DFT results

compound & system & method & remark & Q$_∥$ (E$_f$ + E$_m$) for diffusion parallel to [010], stoichiometric crystal at 300 °C [eV] \\
\hline
W adatom on the mixed Si–W termination of C11b WSi$_2$(103) & bulk-truncated surface & RPBE & the same calculation in r2SCAN missed its lab check on pure metals' adatoms; its lowest form is W on Si's site plus Si adatom; this ideal face wouldn't be stable in equilibrium; may not be converged with the cell's size & 2.06 \\